* InP (space group F-43m), sessile Lomer edge dislocation, Burgers vector 1/2⟨110⟩, line along ⟨110⟩, glide plane (001), core structure: 5/7 ring, dipole array with cores 21 Å apart: DFT-r2SCAN (remark: not checked against measurements; the crystal between the cell's cores is strongly sheared) smallest In-P bond distance at the P core of the dislocation 2.47 angstrom, longest In–P bond length in the P dislocation core 2.72 angstrom, P–P bond distance in the P core 2.23 angstrom